r2SCAN with spin–orbit coupling run on Hf2ZrPt4Sb4 [I-42m, no. 121] finished: spin-orbit split-off energy = 0.54 eV, SOC-induced valence-band spin splitting = 7 meV, linear-in-k valence-band spin-splitting parameter = 0.25 eV Å, conduction-band spin splitting = 17 meV, spin-splitting coefficient α for conduction electrons = 0.43 eV Å